Calculations on SbF3 (space group #40) with MS2 yield a formation energy of -2.2 eV/atom. In experiments on it, the formation enthalpy is -915.5 kJ/mol, or -2.372 eV/atom (orthorhombic, 298 K).